Computed values

At the PBEsol level, Ni3MgLi2H9 (No. 164) (biaxially strained by +1.5% in the (0001) plane) shows a density of electronic states g(E) within roughly 0.4 eV on either side of the Fermi level of 0.137 states/eV per atom, a strain energy of 1.550 meV atom⁻¹ and a mean biaxial stress (tension positive) of 2.626 GPa.
At the r2SCAN level, ErZrBi (P4/nmm) (remark: doubtful) shows a density of electronic states g(E) within roughly 0.2 eV on either side of the Fermi level of 2.140 states/eV per atom.
At the GW (G₀W₀@PBE) level, C22H24O4 (P-1) shows a calculated band-gap energy of 4.49 eV.
At the HSE06 level, LuLiS2 (No. 166) (biaxially strained by -4.5% in the (0001) plane) shows an electron effective mass m* of 0.39 m0.
According to PET-OMAD-S (machine-learned potential), Sn2InAlBa4Sb2 (No. 6) (remark: without LO-TO splitting) has a highest-frequency Γ mode without LO–TO splitting of 257 cm^-1.
According to vdW-DF, chromium metal (No. 229) ((001) in-plane biaxial strain of +1%, no out-of-plane cell relaxation) has a density of electronic states g(E) within roughly 0.2 eV on either side of the Fermi level of 0.706 states/eV per atom and an avg. Fermi velocity vF of 5.309 10⁵ m/s.
According to AM05, Pb5Ti3 (No. 47) has a density of electronic states g(E) within roughly 0.2 eV on either side of the Fermi level of 0.687 states/eV per atom.
At the SevenNet-l3i5+D3(BJ) (machine-learned potential) level, Sr2AgO2Br (R-3m) shows a formation energy from the elements of -2.09 eV per atom.
At the vdW-DF3-opt1 level, AuAgCu8 (No. 10) shows a density of electronic states g(E) within roughly 0.2 eV on either side of the Fermi level of 0.285 states/eV per atom.
According to HSE06, Y2LaCaTe4 (No. 65) (remark: doubtful: it includes the strain energy of another functional's geometry) has an energy relative to the P2/m ordering of 20.34 meV atom⁻¹.
According to RPA@r²SCAN, MoPt3Si5 (P3m1) has a formation energy from the elements of -0.25 eV per atom.
At the HSE06 level, Pb2CaSrS4 (No. 74) shows a formation energy from the elements of -1.40 eV per atom.
At the r²SCAN50 level, Al5As4Sb (Imm2) shows a calculated band-gap energy of 3.56 eV.
At the LDA level, Nb2Ag2MgBaO8 (No. 147) (remark: doubtful: it includes the strain energy of another functional's geometry) shows a formation energy from the elements of -2.48 eV per atom.
According to PBEsol, Na2ScInCl6 (R3) (+1.5% uniaxial strain along [1-100]) has a calculated band-gap energy of 2.56 eV.
According to PBEsol, BaTa2S6 (C2/m) (-1% biaxial strain in the (100) plane) has an average volume per atom of 25.9 Å³ per atom.
At the rSCAN level, Ti2YBaO6 (No. 123) (remark: doubtful: it includes the strain energy of another functional's geometry) shows a formation energy from the elements of -3.46 eV per atom.
According to Stillinger-Weber (force field), Zn3SeTe2 (No. 21) (biaxially strained by +1.5% in the (001) plane) (remark: doubtful: it relaxed to a cell whose proportions differ from the given one's by over 8%) has a strain energy of 2.440 meV atom⁻¹ and a mean biaxial stress (tension positive) of 1.004 GPa.
According to PET-MAD-S 1.6 (machine-learned potential), Co2VTa (No. 11) (at 8 gigapascals) has an average volume per atom of 12.5 Å³ per atom.
At the PBEsol level, Sn2Pb4ZnMgSe4S4 (No. 6) (at 2 gigapascals) shows a maximum first-shell bond length around selenium of 3.058 Å and a volumetric strain of -4.168 %.
At the LDA level, CdInTlGeTe4 (No. 23) (remark: doubtful: the gap is so narrow that the bands may be crossed or inverted) shows a calculated band-gap energy of 0.06 eV.
According to PBEsol+DMFT, NiRuTi2Sb2 (No. 122) has a largest screened d-shell local moment in the paramagnetic phase of 0.033 Bohr magnetons and a maximum short-time (τ = 0) d-shell moment of 1.598 Bohr magnetons.
At the HISS level, VTiHfN4 (No. 36) shows a calculated band-gap energy of 0.00 eV.
At the PBEsol level, Fe2TeS6 (No. 136) shows a formation energy from the elements of -0.13 eV per atom.